PBEsol predicts that AuAlSeS (space group P2, No. 3) has a hole mass (harmonic mean over directions) of 0.363 m_e, a shear modulus (Hill average) of 29.95 GPa, a Young's modulus (Hill average) of 79.09 GPa, a highest zone-centre vibration of the computed cell of 428.9 cm⁻¹, an energy of mixing from AuAlS2 and AuAlSe2 in the P2/c structure of 7.627 meV/atom and a Poisson's ratio (Hill average) of 0.321.